| Formula | Symmetry | System | Functional | Result |
|---|---|---|---|---|
| GaCa2GeN | P21/m, #11 | - | DFT-HSE06 | calculated bandgap 0.0 eV |
| Co5Mg2B4 | Pbam, #55 | double counting: fixed, bands: r2scan, kelvin: 600 | r2SCAN+DMFT at 600 K with a fixed double counting | DMFT magnetic-ion character of the band-edge states (lesser of the two edge values, 0 if there is no gap or a broad band defines it) 0.00 %; average long-lived magnetic moment of the Co atoms from DMFT 0.21 μ_B |
| double perovskite MgBa2TeO6 | - | - | DFT-r2SCAN | atomic volume 13 Å³ per atom |
| KSi2O3N | P6322, #182 | - | DFT-r2SCAN | magnetic moment 0.0 μ_B/atom |
| ZnMg2Te3 | Cmc21, #36 | start: HSE06 | GW (G0W0 from HSE06) | calculated bandgap 3.7 eV |
| MgB2O4 (magnesium metaborate) | C2/c, #15 | - | DFT-HSE06 | calculated minimum vertical gap between the valence and conduction bands 9.00 eV |
| Mg3HgTe4 | P-43m | - | DFT-HSE06 | calculated bandgap 1.9 eV |
| Ni3ScSi2 | C2/m, #12 | - | DFT-r2SCAN | crystal density 5.90 g/cm3; ΔE vs. competing phases 7 meV atom⁻¹; cohesive energy (E_coh) 5.31 eV atom⁻¹; N(E_F) 0.50 per eV per atom |